Simulation summary

- tetragonal Ru$_4$GeSi$_3$ (P4/mmm), gallium substituting for germanium, 1 of 4 replaced: r2SCAN+SOC average DOS within approximately ±0.4 eV of the Fermi level 0.160 states/eV per atom
- monoclinic Au$_8$In$_3$ (C2/m), cadmium substituting for indium (next to 11 Au and 1 In), 1 of 9 replaced: PBEsol average DOS within approximately ±0.4 eV of the Fermi level 0.277 states/eV per atom
- monoclinic Mg$_6$Pt$_5$Au (P2/m), neutral gold-on-magnesium antisite (next to 2 Au, 4 Mg and 6 Pt), supercell of 24 atoms: HSE06 average DOS within approximately ±0.4 eV of the Fermi level 0.189 states/eV per atom
- URu2Si2 (C2/m), Y substituting for U, 1 in 6: HISS average DOS within approximately ±0.4 eV of the Fermi level 0.309 states/eV per atom, spin polarisation of the electronic states near the Fermi level 0.69 %, net spin magnetization integrated over the cell 2.235 μB, highest spin magnetic moment among all atomic sites 1.963 μB
- rhombohedral Pt$_2$AgSn$_4$ (R-3m), gallium substituting for tin (4-fold site), 1 of 16 replaced: PBEsol average DOS within approximately ±0.4 eV of the Fermi level 0.355 states/eV per atom
- cubic MnCoPtAl (F-43m): r2SCAN average DOS within approximately ±0.4 eV of the Fermi level 0.241 states/eV per atom, spin polarisation of the electronic states near the Fermi level 51.71 %, highest spin magnetic moment among all atomic sites 3.623 μB
- tetragonal Nb$_4$N$_5$ (I4/m): MGGAC average DOS within approximately ±0.4 eV of the Fermi level 0.227 states/eV per atom
- Pd8Te7Cl (Pmm2), middle pair: LDA average DOS within approximately ±0.4 eV of the Fermi level 0.560 states/eV per atom
- tetragonal PtZn$_8$ (I4/mmm): r2SCAN average DOS within approximately ±0.4 eV of the Fermi level 0.245 states/eV per atom
- D024 TiPd3 (P63/mmc): r2SCAN average DOS within approximately ±0.4 eV of the Fermi level 0.439 states/eV per atom
- tetragonal BaAu$_3$Ge (P4/nmm): AM05 average DOS within approximately ±0.4 eV of the Fermi level 0.382 states/eV per atom
- Au2CuAg5 (I4/mmm): AM05 average DOS within approximately ±0.4 eV of the Fermi level 0.280 states/eV per atom
- eta2-AlCu: rev-vdW-DF2 average DOS within approximately ±0.4 eV of the Fermi level 0.210 states/eV per atom
- Sr2IrCd2 (C2/m): r2SCAN+SOC average DOS within approximately ±0.4 eV of the Fermi level 0.502 states/eV per atom
- tetragonal Zr$_2$GaSb$_3$ (P-4m2), lead substituting for gallium, 1 of 4 replaced: r2SCAN+SOC average DOS within approximately ±0.4 eV of the Fermi level 0.348 states/eV per atom
- cubic perovskite SrFeO$_3$ (Pm-3m), lanthanum substituting for strontium, 1 of 7 replaced: r2SCAN average DOS within approximately ±0.4 eV of the Fermi level 0.183 states/eV per atom, spin polarisation of the electronic states near the Fermi level 1.91 %, net spin magnetization integrated over the cell 27.81 μB, highest spin magnetic moment among all atomic sites 3.352 μB
- IrCoPbO6 (P312), neutral Pb interstitial, 27-atom cell: PBEsol average DOS within approximately ±0.4 eV of the Fermi level 0.513 states/eV per atom
- ω-Ti, gallium substitutional (11-fold site), 1 of 36 replaced: mBEEF average DOS within approximately ±0.4 eV of the Fermi level 1.058 states/eV per atom
- monoclinic IrPd$_3$Ge$_2$Si$_2$ (Pm): HSEsol average DOS within approximately ±0.4 eV of the Fermi level 0.190 states/eV per atom
- cubic NbMoCr$_4$ (F-43m): BLYP average DOS within approximately ±0.4 eV of the Fermi level 1.316 states/eV per atom
- orthorhombic In$_9$Ga$_2$Sn (Pmmm), neutral gallium vacancy defect, supercell of 24 atoms: HISS average DOS within approximately ±0.4 eV of the Fermi level 0.391 states/eV per atom
- trigonal Mg$_3$Y$_3$PtCuZn (P3): r2SCAN+SOC average DOS within approximately ±0.4 eV of the Fermi level 0.724 states/eV per atom
- tetragonal RuCo$_2$Ni (P4/mmm): PBEsol average DOS within approximately ±0.4 eV of the Fermi level 1.437 states/eV per atom, spin polarisation of the electronic states near the Fermi level -4.07 %, highest spin magnetic moment among all atomic sites 1.250 μB
- La2Ni3P4 (P-4m2): AM05 average DOS within approximately ±0.4 eV of the Fermi level 0.414 states/eV per atom